* thermal ALD of Ru on Ru(0001) from Ru(CH2CHCH2)2(cod), then O2, then H2, doses: 10 Pa for 2 s then 100 Pa for 10 s then 100 Pa for 10 s, with 5 s purges, cod: 1,5-cyclooctadiene: a mean-field microkinetic model on r2SCAN+rVV10//rev-vdW-DF2 (worse than guessing on published processes) (remark: this model missed its lab check; the model has no sink for the precursor's carbon, so any that stays limits growth; self-limited growth) net Ru GPC at 200 °C 0.15 atoms/nm², net Ru GPC at 300 °C 1.2 atoms/nm², net Ru GPC at 400 °C 1.2 atoms/nm²
* thermal ALD of RuSi on Ru/Si-terminated CsCl-type RuSi(110) from RuCl4, then SiH3Cl, doses: 10 Pa for 2 s then 100 Pa for 10 s, with 5 s purges: a mean-field microkinetic model on rev-vdW-DF2 (worse than guessing on published processes) (remark: this model missed its lab check; growth from the precursor alone may be false; some by-products' volatility is assumed; self-limited growth, off the film's composition; the amount may depend on the film's assumed reach) net Ru GPC at 300 °C 11 atoms/nm², net Si GPC at 300 °C 16 atoms/nm²